orthorhombic RuB<sub>2</sub> [Pnma, orthorhombic]
functional: r2SCAN+rVV10
density: 7.80 g/cm³
energy above competing phases: 111 meV/atom
cohesive energy: 6.61 eV/atom
experiment: RuB2 (Pmmn): density = 7.567 g/cm³ (X-ray)

orthorhombic TiAsTe [Immm, orthorhombic]
functional: r2SCAN+rVV10
formation energy: -0.8 eV per atom

warwickite MgGaO(BO<sub>3</sub>)
functional: r2SCAN's bands fitted to HSE06's (with spin-orbit coupling)
band gap of the bands used, in HSE06 with spin-orbit coupling: 5.29 eV

CuMg2InSe4 [Pmn21]
functional: r2SCAN+rVV10
volume: 25 Å³ per atom